With PET-OMat-S (machine-learned potential), we obtain for Cd2Hg2S3Se in P3m1 a minimum optical phonon frequency ω_min at the Γ point (imaginary modes negative) of 24.61 cm⁻¹.
Calculations on EuZn2Ge2 in P4/nmm, No. 129 (+1.5% biaxial strain in the (110) plane) with PBEsol yield a largest local magnetic moment (spin contribution) of 6.552 μ_B, a ΔE vs. the undeformed cell of 3.433 meV atom⁻¹ and a mean in-plane normal stress in the tension-positive convention of 2.088 GPa.